Computed values

Within PBEsol ΔSCF on r2SCAN+rVV10 geometries, a surface Ta atom (bonded to 3 N, and to 2 Cl of the adsorbate; level with the adsorbate-free surface's top heavy atom; one of 2 alike) beside reacted MoCl5 (split into Cl2Mo (on Ta) and 3 × Cl (on Ta)) on bare θ-TaN(0001), ending in Ta (surface coverage 1.12 nm⁻²) (remark: its lab check passed, but had no case like this; the surface is metastable, as it has a lower form; other products may be lower) is found to have a Ta 4f7/2 binding energy shift relative to the substrate peak of -0.29 eV.